Computed values

Q: What does DFT-r2SCAN give for CuAu-ordered CuInSe2 ((001) plane strained biaxially by -2%)?
A: The lowest optical phonon frequency at Γ (imaginary shown as negative) is 48.60 1/cm.

Task: estimate the PET-OMAD-S+D3(BJ) (machine-learned potential) result for BiAsSe2Te (No. 160).
Answer: lowest optical phonon frequency at Γ (imaginary shown as negative) 58.51 1/cm

Task: estimate the DFT-PBEsol result for ordered Ba0.5Sr0.5TiO3 (No. 8) ((001) plane strained biaxially by +1%).
Answer: lowest optical phonon frequency at Γ (imaginary shown as negative) 92.46 1/cm

Task: estimate the PET-OMAD-S (machine-learned potential) result for ordered W0.5Mo0.5S3 (No. 99).
Answer: lowest optical phonon frequency at Γ (imaginary shown as negative) -92.09 1/cm